Simulation summary

orthorhombic Zn4SSeTe2 [Pmm2, orthorhombic], neutral Te_Zn (next to 2 Se and 2 Te), 32-atom supercell
functional: DFT-LDA
total spin moment ms of the cell: 0.001 Bohr magnetons
maximum site-projected spin moment: 0.000 Bohr magnetons

rhombohedral NiO [R-3m, rhombohedral], Nb_Ni, 1 of 26 replaced
functional: r²SCAN
remark: doubtful: the cell isn't fully relaxed
total spin moment ms of the cell: 0.275 Bohr magnetons
maximum site-projected spin moment: 1.592 Bohr magnetons

Rb2CaCdF6 [Fm-3m], In substituting for Cd, 1 in 4
functional: r²SCAN+D3(BJ)-ATM
total spin moment ms of the cell: 1 Bohr magnetons
maximum site-projected spin moment: 0.267 Bohr magnetons

n = 2 Ruddlesden–Popper Ti2Sr3O7, Hf_Sr (9-fold site), dopant: Hf, 8.33%
functional: r²SCAN+D3(BJ)
remark: doubtful: the moment doesn't fit the electron count, so bands are partly filled on this k-mesh
total spin moment ms of the cell: 1.55 Bohr magnetons
maximum site-projected spin moment: 0.204 Bohr magnetons

monoclinic ScLaO3 [P21/m, monoclinic], neutral V_La, 30-atom supercell
functional: GGA-PBEsol
total spin moment ms of the cell: 3 Bohr magnetons
maximum site-projected spin moment: 0.477 Bohr magnetons

Ga3PAs2 [P3m1], neutral P-on-Ga antisite (site 2 of 6), 36-atom cell
functional: r²SCAN+D3(BJ)
remark: doubtful
total spin moment ms of the cell: 0.000 Bohr magnetons
maximum site-projected spin moment: 0.000 Bohr magnetons

orthorhombic NiLaO3 [Imma, orthorhombic], Mg_Ni, 1 of 8 replaced
functional: HSE
total spin moment ms of the cell: 6 Bohr magnetons
maximum site-projected spin moment: 1.555 Bohr magnetons

cubic LiCl [F-43m, cubic], neutral V_Cl, 54-atom supercell
functional: MS0
total spin moment ms of the cell: 1 Bohr magnetons
maximum site-projected spin moment: 0.011 Bohr magnetons

monoclinic Ta2CaO6 [C2/m, monoclinic], neutral V_Ta, 36-atom supercell
functional: r²SCAN+rVV10
total spin moment ms of the cell: 1 Bohr magnetons
maximum site-projected spin moment: 0.470 Bohr magnetons

trigonal V2Nb3Ta2N7 [P3m1, trigonal], Cl_N (site 4 of 7), dopant: Cl, 4.76%
functional: MS-PBEl
remark: doubtful: the moment doesn't fit the electron count, so bands are partly filled on this k-mesh
total spin moment ms of the cell: 0.798 Bohr magnetons
maximum site-projected spin moment: 0.258 Bohr magnetons

tetragonal In2AgMnTe4 [I-42m, tetragonal], Cd_In, 1 of 8 replaced
functional: HSE
total spin moment ms of the cell: 17.75 Bohr magnetons
maximum site-projected spin moment: 4.445 Bohr magnetons

orthorhombic SnMgRbCs [Amm2, orthorhombic], Sb_Sn (site 1 of 2), 1 of 8 replaced
functional: GGA-PBEsol
remark: doubtful
total spin moment ms of the cell: 0.259 Bohr magnetons
maximum site-projected spin moment: 0.015 Bohr magnetons

trigonal NiMnCl6 [P-31m, trigonal], neutral Cl_i, 24-atom supercell
functional: r²SCAN+rVV10
total spin moment ms of the cell: 16 Bohr magnetons
maximum site-projected spin moment: 3.659 Bohr magnetons

tetragonal Fe3MnSi8 [P4/mmm, tetragonal], As_Si (site 1 of 4), dopant: As, 6.25%
functional: GGA-PBEsol
remark: doubtful
total spin moment ms of the cell: 0.316 Bohr magnetons

orthorhombic ZnPd6Cr [Pmmm, orthorhombic], Ni_Pd (next to 2 Cr, 8 Pd and 2 Zn), 1 of 24 replaced
functional: HSE
remark: doubtful
total spin moment ms of the cell: 4.228 Bohr magnetons

Tl3AsSe3 [R3m], neutral As vacancy, 28-atom cell
functional: DFT-LDA
remark: doubtful
total spin moment ms of the cell: 0.254 Bohr magnetons
maximum site-projected spin moment: 0.021 Bohr magnetons

delafossite CuScO2 [R-3m, rhombohedral], As_O, dopant: As, 7.14%
functional: r²SCAN
total spin moment ms of the cell: 1 Bohr magnetons
maximum site-projected spin moment: 0.253 Bohr magnetons

tausonite (TiSrO3), Mn_Ti, 1 of 8 replaced
functional: GGA-PBEsol
total spin moment ms of the cell: 3 Bohr magnetons
maximum site-projected spin moment: 2.325 Bohr magnetons

trigonal SnV2O6 [P-31m, trigonal], neutral Sn_i, 27-atom supercell
functional: AM05
remark: doubtful: the result may owe much to the strain of another method's geometry
total spin moment ms of the cell: 5.682 Bohr magnetons
maximum site-projected spin moment: 0.830 Bohr magnetons

cubic AgBC4N4 [P-43m, cubic], W_Ag, 1 of 4 replaced
functional: r²SCAN+D3(BJ)-ATM
total spin moment ms of the cell: 1 Bohr magnetons
maximum site-projected spin moment: 0.142 Bohr magnetons

thortveitite (Sc2Si2O7), Cr_Si, 1 of 8 replaced
functional: r²SCAN+rVV10
total spin moment ms of the cell: 2 Bohr magnetons
maximum site-projected spin moment: 1.617 Bohr magnetons

orthorhombic PdCs2H2 [Pnnm, orthorhombic], Au_Pd, 1 of 6 replaced
functional: GGA-PBEsol
remark: doubtful: the moment doesn't fit the electron count, so bands are partly filled on this k-mesh
total spin moment ms of the cell: 0.889 Bohr magnetons
maximum site-projected spin moment: 0.014 Bohr magnetons

monoclinic VCa5O6 [C2/m, monoclinic], neutral v_Ca (site 2 of 3), 36-atom supercell
functional: SOGGA
remark: not the ground state
total spin moment ms of the cell: 7.001 Bohr magnetons
maximum site-projected spin moment: 2.430 Bohr magnetons

tetragonal EuFCl [P4/nmm, tetragonal], Br_Cl, 1 of 8 replaced
functional: OFR2
total spin moment ms of the cell: 56 Bohr magnetons
maximum site-projected spin moment: 6.477 Bohr magnetons

rhombohedral Ga2In3N5 [R3m, rhombohedral], neutral N_i, 30-atom supercell
functional: GGA-PBEsol
remark: doubtful: the moment doesn't fit the electron count, so bands are partly filled on this k-mesh
total spin moment ms of the cell: 1.125 Bohr magnetons
maximum site-projected spin moment: 0.265 Bohr magnetons

rhombohedral Tl2LaRbBr6 [R3, rhombohedral], Se_Br (2-fold site), dopant: Se, 8.33%
functional: GGA-PBEsol
total spin moment ms of the cell: 1 Bohr magnetons
maximum site-projected spin moment: 0.261 Bohr magnetons

tetragonal Ag2Au9Mn [P4/mmm, tetragonal], neutral Au_Ag, 24-atom supercell
functional: HSEsol
remark: not the ground state
total spin moment ms of the cell: 9.689 Bohr magnetons
maximum site-projected spin moment: 4.612 Bohr magnetons

orthorhombic Ga7P3As4 [Imm2, orthorhombic], neutral V_As (site 1 of 4), 28-atom supercell
functional: r²SCAN+D4
remark: doubtful
total spin moment ms of the cell: 0.488 Bohr magnetons
maximum site-projected spin moment: 0.056 Bohr magnetons

Ga2Se2Te [I41md], Bi substituting for Te, 1 in 6
functional: DFT-LDA
total spin moment ms of the cell: 1.001 Bohr magnetons
maximum site-projected spin moment: 0.478 Bohr magnetons

CoNi3Al2 [P4mm], neutral Al-on-Ni antisite (site 1 of 3), 24-atom cell
functional: SCAN
remark: doubtful
total spin moment ms of the cell: 6.537 Bohr magnetons

rhombohedral Zr2Ge3SiN8 [R3m, rhombohedral], Sb_Si, 1 of 4 replaced
functional: optB86b-vdW
total spin moment ms of the cell: 0.924 Bohr magnetons
maximum site-projected spin moment: 0.195 Bohr magnetons

FeIn2S4 [I-42m], neutral S interstitial, 35-atom cell
functional: r²SCAN+rVV10
total spin moment ms of the cell: 20 Bohr magnetons
maximum site-projected spin moment: 3.378 Bohr magnetons